Computed values

r2SCAN on r2SCAN+rVV10 geometries run on hydroxyl-covered wurtzite-type ZnO(0001) bearing 5.6 bridge-bonded OH groups per square nanometer, Zn atom (in CH3Zn; bonded to C, and to 2 O of the surface) of the adsorbed product of the step O-H* + ZnMe2 → O-ZnMe* + CH4, adsorbed at a surface density of 0.92 × 10¹⁴ per cm² (remark: the slab has an unscreened polarization field; the product may have lower forms) finished: Bader charge of Zn (ground state) = 1.00 e, Bader charge of Zn (with the core hole, counting its charge) = 1.56 e, adsorbate's gain of Bader electrons with the core hole (which overstates the charge transfer) = 0.26